Within PBEsol, ZrTi6N7 in C2/m (-0.75% biaxial strain in the (001) plane) is found to have a mean atomic volume of 9.6 A^3/atom.